{"compound": "monoclinic CrTeSe₄", "space_group": "C2/m", "method": "r2SCAN+rVV10", "resistivity times mean free path along worst axis [×10⁻¹⁶ Ω m²]": 513}